monoclinic Co5Ni3Al18 (No. 8); GGA-PBE; magnetic moment 0.00 Bohr magnetons per atom
Pb2TiRuO6 (Pmm2), -0.8% biaxial strain in the (001) plane; GGA-PBE; magnetic moment 0.08 Bohr magnetons per atom
TiNiAl2 (I4/mmm), +4.5% uniaxial strain along [001], other dimensions held; GGA-PBEsol; magnetic moment 0.00 Bohr magnetons per atom
orthorhombic CsLiMnO3 (No. 63); r²SCAN; magnetic moment 0.00 Bohr magnetons per atom